First-principles data

HSEsol run on CaLa2CoNi (space group Pm) (remark: doubtful: this method may have relaxed the cell to another structure than the given one) finished: energy of mixing from CaLa2Ni2 and CaLa2Co2 in the Cmmm structure = 14.81 meV/atom